First-principles data

When an O atom (bonded to 2 Ga at 1.90 to 1.94 Å, 1 In at 2.17 Å and 1 Zn at 2.28 Å; 2.9 Å from the defect's centre; 1.7 Å into the amorphous InGaZnO4 from the interface) at an O vacancy with added N (charge -1; 2.2 Å into the amorphous InGaZnO4 from the interface) in a stack of a-SiO₂/a-InGaZnO₄ stack (model 2) is calculated with PBEsol ΔSCF on HSE06 geometries (remark: atoms' shifts narrowly missed their lab check; one small model of the interface; includes a wider rearrangement of the stack), the O 1s chemical shift relative to the same atom in the absence of the defect is -0.61 eV, the O 1s core-level shift in the initial-state approximation, with respect to the same atom in the absence of the defect is -0.54 eV and the core-hole screening contribution to the O 1s shift with respect to the same atom in the absence of the defect is -0.07 eV.
When the reaction Ir(EtCp)(cod)* → Ir(cod)* + (EtCp)* on Ir(211) precovered with 7.7 NH per nm² (1.82 nm² cell, cod: 1,5-cyclooctadiene) is calculated with RPBE//rev-vdW-DF2 (remark: the saddle has no imaginary mode on a rigid slab; any barrier to entering the layer is left out; DFT didn't follow the whole path), the ETS relative to the gas-phase reactant is 2.44 eV.
When the reaction F* + H* → HF(g) (recombinative desorption) at two bonded surface atoms (Si-F and C-H) on otherwise hydrogen-terminated 4H-SiC(11-20) surface (in-plane supercell area of 1.07 nm²) is calculated with r2SCAN+rVV10 (remark: its k-points omit Γ, so the gap may be too wide), the vacuum-referenced highest occupied level of the unreacted slab is -5.77 eV, the E_LUMO of the slab vs. vacuum (before the step) is -1.81 eV and the slab HOMO energy vs. vacuum after reaction (any gas-phase product removed) is -5.06 eV.
We ran rev-vdW-DF2 on subsurface interstitial H under the Si-terminated TaSi2(10-12) surface (the most weakly bound atom of an adsorbed layer of 9.8 H atoms/nm² (10 per cell), with the others left on the surface, most stable site up to 2.15 Å deep) (remark: metastable, as a structure with another adatom moved lies lower) and found that its maximum host-atom displacement induced by all H atoms in the cell is 0.28 angstrom and its lattice distortion energy of the host per cell, induced by all H atoms together is 1.21 eV.
We ran G0W0@ωB97X-D3(BJ)//ωB97X-D3(BJ) on gaseous SiI(OMe)3 (name: iodotrimethoxysilane) (remark: not checked against measurements) and found that its binding energy of occupied level 13, counted from the highest, with levels of like energy grouped is 21.3 eV, its binding energy of occupied level 14, counted from the highest, with levels of like energy grouped is 22.7 eV, its binding energy of occupied level 15, counted from the highest, with levels of like energy grouped is 23.0 eV, its binding energy of occupied level 16, counted from the highest, with levels of like energy grouped is 31.3 eV and its binding energy of occupied level 17, counted from the highest, with levels of like energy grouped is 32.1 eV.
We ran r2SCAN+rVV10 on m-HfO₂ in P21/c with Se replacing anions on 3.12% of anion sites (σ = 0, Hf₃₂O₆₂Se₂ supercell) (remark: not checked against measurements) and found that its total energy difference with respect to the polar Pca2_1 polymorph is -56.1 meV per formula unit.
When the band of the O-H stretch of OH bonded to two Al (2 modes per cell) at the reacting site before the step O-H* + (O)2HfCl2* → (O)3HfCl* + HCl (earlier: HfCl4 binds at O-H and loses Cl as HCl, then the grafted group loses Cl as HCl to another O-H) on OH-terminated α-Al₂O₃(0001) with 15.3 bridging OH nm⁻² (in-plane cell area of 1.4 nm²) is calculated with rev-vdW-DF2, the average length of the stretching bonds is 0.973 angstrom.
We ran transition-state theory with Eckart tunneling on PBE0-D3(BJ)//ωB97X-D3(BJ) on the gas-phase silylation NbI5 + SiH2Cl2 → Nb(SiHCl2)I4 + HI (remark: not checked against measurements) and found that its decadic logarithm of the reaction rate constant in cm³ per molecule per second at 100 °C in the high-pressure limit is -26.2, its decadic logarithm of the reaction rate constant in cm³ per molecule per second at 200 °C in the high-pressure limit is -24.0, its decadic logarithm of the reaction rate constant in cm³ per molecule per second at 300 °C in the high-pressure limit is -22.5 and its decadic logarithm of the reaction rate constant in cm³ per molecule per second at 400 °C in the high-pressure limit is -21.4.